## amorphous HfO2 film with TiN(001) top and bottom electrodes and 5.2 × 10¹⁴ cm⁻² of extra oxygen, Ti atom (bonded to 5 O at 1.77 to 2.49 Å and 1 N at 2.23 Å; bonded to the added O; 2.0 Å into the amorphous HfO2 from the electrode's outer plane) at interstitial O (1.5 Å into the amorphous HfO2 from the electrode's outer plane) in a stack
LAK ΔSCF on r²SCAN geometries results
remark: atoms' shifts narrowly missed their lab check; one small model of the interface; the stack has a lower, rebuilt form; includes a wider rearrangement of the stack; atoms move off their sites; a final state screened by an electron from the metal, up to 1 eV under the poorly screened one
XPS binding-energy shift of Ti 2p from the same atom's defect-free value: 0.78 eV

## rutile (TiO2), Hf replacing Ti, charge 0, atom: Ti with 6 O at 1.92 to 2.01 Å, 3.0 Å from the defect
r²SCAN ΔSCF results
remark: such values missed their lab check, which had only other elements
Ti 2p binding energy shift with respect to the pristine bulk: -0.07 eV
initial-state contribution to the Ti 2p core-level shift relative to the perfect crystal: -0.10 eV
ΔEB(Ti 2p) due to final-state effects (vs. the pristine host): 0.03 eV